First-principles data

Fe3As (space group P63/mmc) was studied in r2SCAN meta-GGA, where its formation energy per atom equals 0.0 eV/atom.

tetragonal MgAu2Bi (space group P4/mmm) was studied in PET-OMat-S (machine-learned potential), where its formation energy per atom equals -0.3 eV/atom.

tetragonal LaNiSiN (space group P4/nmm) was studied in SevenNet-l3i5 (machine-learned potential), where its formation energy per atom equals -1.1 eV/atom.

Within GAM, monoclinic Pt10InGa5 (space group P2/m) is found to have a formation energy per atom of -0.7 eV/atom.

monoclinic Zn2Si2P3Sb (space group C2) was studied in r2SCAN+rVV10, where its formation energy per atom equals -0.3 eV/atom.

Within DFT (PBEsol), monoclinic Ge2STe (space group P21/m) is found to have a formation energy per atom of -0.2 eV/atom.

tetragonal Li4PtO4 (space group I4/m) was studied in r2SCAN+rVV10, where its formation energy per atom equals -1.6 eV/atom.

Within optPBE-vdW, monoclinic Fe4Pt3Ni (space group C2/m) (remark: doubtful: it includes the strain energy of another functional's geometry) is found to have a formation energy per atom of -0.2 eV/atom.